Simulation summary

When the Vac(Mg)× defect in MgWPt₂ (space group P4/mmm) (32-atom cell) is calculated with r²SCAN, the density of states within about 0.4 eV of the Fermi level is 0.454 states/eV per atom.
When Sr₂AuIn₇ (space group P4mm) is calculated with BEEF-vdW, the density of states within about 0.4 eV of the Fermi level is 0.324 states/eV per atom.
When AuBi₂As (space group R3m) is calculated with r²SCAN, the density of states within about 0.4 eV of the Fermi level is 0.413 states/eV per atom.
When the Fe(Ga)× defect in ScFe₄Ga₄Al₄ (space group I4/mmm) (26-atom cell) is calculated with r²SCAN, the density of states within about 0.4 eV of the Fermi level is 0.480 states/eV per atom, the spin polarisation near the Fermi level is -29.22 %, the net spin moment of the cell is 18.7 μB and the largest spin moment on one atom is 2.994 μB.
When a neutral Sn vacancy (site 2 of 2) in SnSi3 (space group P3m1) (32-atom cell) is calculated with r²SCAN (remark: doubtful: a label or description may not fit the structure that was computed), the density of states within about 0.4 eV of the Fermi level is 0.124 states/eV per atom.
When TaRhNiCu (space group I4̄m2) is calculated with r²SCAN+SOC, the density of states within about 0.4 eV of the Fermi level is 0.429 states/eV per atom.
When the O(N) defect in Sc₃AlN₂ (space group P6₃/mmc) (1 in 16) is calculated with r²SCAN+rVV10, the density of states within about 0.4 eV of the Fermi level is 0.323 states/eV per atom.
When a neutral Sn-on-Pd antisite (site 1 of 3) in Pd4NiCuSn2 (space group Pmmm) (32-atom cell) is calculated with r²SCAN, the density of states within about 0.4 eV of the Fermi level is 0.468 states/eV per atom.